Computed values

crystal  space group  case  theory  remark  result  experiment
HfO₂ (hafnium oxide)  P4₂/nmc, tetragonal  +1% [110] uniaxial strain  r²SCAN  -  lowest optical phonon frequency at Γ (imaginary shown as negative) 43.65 cm-1; orientationally averaged electronic relative permittivity ε_r,∞ 4.732; direction-averaged n(0) 2.175  unstrained HfO2 (phase not stated): electronic permittivity 4 (refractive index squared), refractive index 2.122 (at 589 nm)
In4AsSb3  Pmm2  -  r²SCAN  without LO-TO splitting  maximum zone-center phonon frequency (no LO-TO splitting) 203 cm-1  -
Ir₂PtNiAl₂  P4mm, tetragonal  -  r²SCAN  -  formation energy per atom -0.60 eV/atom  -
CsKMg2SbAs  Imm2  -  r2SCAN+SOC  -  formation energy per atom -0.78 eV/atom  -
double perovskite Ba₂FeWO₆  Fm3̄m, cubic  -  AM05  -  net magnetization 0.40 μB/atom  -
TaVN₂  Pmn2₁, orthorhombic  -  PBEsol  -  N(E) within ~0.2 eV of E_F 0.644 states/eV per atom  -
K₂BiIO₆  Fm3̄m, cubic  -  TASK  -  orientationally averaged effective hole mass (harmonic average) 0.623 m₀  -
Ni3Al2Bi  P-6m2  -  SevenNet-0 (machine-learned potential)  without LO-TO splitting  maximum zone-center phonon frequency (no LO-TO splitting) 300 cm-1  -
T′-La2PdO4  I4/mmm  on the lattice of La2CuO4  r²SCAN  -  mean NN distance 2.206 angstrom; average Pd-site bond length (4 nearest neighbors) 1.996 angstrom  -
Ta2Pt  I4/mcm  -  PET-OMat-S (machine-learned potential)  -  average volume per atom 17.7 Å3/atom  -
Ba₃Mg₂As₄  C2/m, monoclinic  -  r²SCAN  -  lattice constant a 17.21 angstrom; lattice parameter b 4.581 angstrom; c lattice constant 7.342 angstrom; theoretical density 4.715 g cm⁻³; mean NN distance 2.861 angstrom; conventional unit-cell parameter β 112.3 °  -
GaAlNP  P3m1, trigonal  -  LDA  -  formation energy per atom -0.66 eV/atom  -